Computed values

| crystal | symmetry | case | theory | remark | result |
|---|---|---|---|---|---|
| Ni(CH3C(CH2)CH3)(tmeda)Cl adsorbed on Al/Ni-terminated NiAl(110) | - | tmeda: tetramethylethylenediamine | r2SCAN+rVV10//rev-vdW-DF2 | the same calculation in rev-vdW-DF2 missed its lab check | formation energy (against Ni(s), CH4(g), NH3(g), HCl(g) and H2(g)) 8.03 eV |
| iridium | Fm-3m, no. 225 | suspended (111)-oriented film, 3.11 nm in thickness,, 14-atomic-layer-thick film | RPBE on rescaled r2SCAN geometries | not checked against measurements | excess energy over the bulk crystal (0 K) 0.122 eV/atom; excess energy per nominal surface area (0 K) 2.08 J/m² |
| 5-layer stack of WS2 in AbA BcB CbC BcB CaC stacking | - | stacking notation starts at the bottom, capitals mark anions | r2SCAN+rVV10 | not checked against measurements | interlayer binding energy (per interface) 22.52 meV/Å²; electrostatic potential step (vacuum above minus below) -108.9 mV; out-of-plane 2D polarization (positive upward) -0.964 pC/m |
| surface reaction Al(C<sub>2</sub>H<sub>5</sub>)<sub>2</sub>(ads) + ScI<sub>3</sub>(ads) → Al(C<sub>2</sub>H<sub>5</sub>)<sub>2</sub>I(ads) + ScI<sub>2</sub>(ads) on Al/Sc-terminated Al<sub>3</sub>Sc(111) | - | - | rev-vdW-DF2 | this method puts whole depositions too far uphill; an adsorbate has partly split | reaction energy (each species adsorbed separately) 0.69 eV |
| atomic Cl adsorbed on the clean RuAl(110) surface | - | coverage of 1.00 nm⁻² | RPBE | - | shortest bond from adsorbate Cl to surface Ru 2.54 Å |
| Ni2Si | Pnma | free-standing 0.48 nm diameter [001] nanowire, 12 atoms per repeat, as Ni8Si4, 300 K, current along the wire | r²SCAN | not checked against measurements; magnetic here, unlike the bulk, perhaps spuriously; functionals differ widely on its moments; its moments gain little, and may vanish with more k-points | ballistic conductance 2.21 G₀; ballistic conductance per cross-sectional area 0.936 ×10¹⁵ S/m²; ratio to the bulk's ballistic conductance per area 1.55; ratio to the bulk's conductivity (at the same constant relaxation time) 1.20; share of the ballistic conductance in the better-conducting spin channel 54 % |
| wurtzite aluminum nitride | - | Ru<sub>i</sub> | DD-RSH-CAM | - | distance from the Ru atom to its nearest neighbour, N (charge +3) 2.00 Å; distance from the Ru atom to its nearest neighbour, N (charge +2) 2.13 Å; distance from the Ru atom to its nearest neighbour, N (charge +1) 2.22 Å; distance from the Ru atom to its nearest neighbour, N (charge 0) 2.19 Å; distance from the Ru atom to its nearest neighbour, N (charge -1) 1.95 Å; distance from the Ru atom to its nearest neighbour, N (charge -2) 2.03 Å |
| IGZO | P2/m, no. 10 | Zn<sub>Ga</sub>-Zn<sub>Ga</sub> pair, Ga and Zn ordered in rows, charge +1, spin 3/2, about Cs symmetry, nucleus: Ga with 5 O at 1.84 to 2.15 Å, 3.97 Å from the atom with the most spin, mean of 2 alike | r2SCAN on HSE06 geometries | the sign means little, as η is near 1 | quadrupole coupling eQVzz/h of ⁶⁹Ga -15.0 MHz |
| gaseous IrO2H2⁺ | - | singlet, cation of: dihydridodioxoiridium | ωB97X-D3(BJ) | - | Hirshfeld charge on the Ir atom 0.86 e; Hirshfeld charge on each O atom -0.06 e; Hirshfeld charge on each H atom 0.13 e |
| bare α-quartz SiO2(0001), closed by siloxane bridges | - | recoil ejection of O from the surface, kick 50° from the outward normal at a random open azimuth to the O atom, which has 2 O-Si bonds to the surface and is outermost, 1.44 nm² cell at 0 K | r2SCAN+rVV10 on r2SCAN geometries | not checked against measurements | frozen-atom removal energy (to take neutral O far away with every atom frozen) 9.10 eV |
| initially bare InP(110) surface at HF coverage of 8.2 nm⁻² | - | removal of one surface atom as InF3(g), 1.47 nm² surface cell | r2SCAN+rVV10 | not checked against measurements; a rebuilt layer, which a real surface needn't reach; an upper bound | removal energy (at the easiest site found, with any ligands taken from the surface) 3.99 eV |
| reaction 1/2 [RhCl3]2(g) + 1/2 B2H6(g) → Rh(s) + BCl3(g) + 3/2 H2(g) | - | - | ωB97M-V with measured sublimation enthalpies | this method missed its lab check | reaction enthalpy at 298 K -4.02 eV |